Calculated properties

Hf5S6Te4 (P3m1) | r2SCAN+D3(BJ) (remark: doubtful: the average over energy may be far from the value at the Fermi level itself, and can even change the other way) | density of states within about 0.4 eV of the Fermi level 0.213 states/eV per atom